* amorphous SiO2 with 4.1 OH per nm², reaction O-H* + O-Ta(OEt)4* → (O)2Ta(OEt)3* + EtOH (later ligand exchange; following O-H* + Ta(OEt)5 → O-Ta(OEt)4* + EtOH; the grafted Ta is bonded to one O and one OH of the surface), 1.45 nm² cell: r2SCAN+rVV10 (remark: one patch of a glass that a learned potential made) slab HOMO energy vs. vacuum after reaction (any gas-phase product removed) -6.82 eV, post-reaction slab LUMO (vs. vacuum, any volatile product removed) -1.49 eV, Δμ_z per cell (z outward, surface after the step minus surface before, any gaseous product removed) 0.13 e Å